| Formula | Symmetry | Case | Theory | Average lattice parameter a referred to the host unit cell [Å] | c_avg (host-cell basis) [Å] |
|---|---|---|---|---|---|
| elemental ruthenium (Ru) | No. 194 | ordered W-for-Ru substitution (1 per 16 Ru sites), neutral Ru15W supercell, space group P-6m2 | DFT-r2SCAN | 2.711 | 4.281 |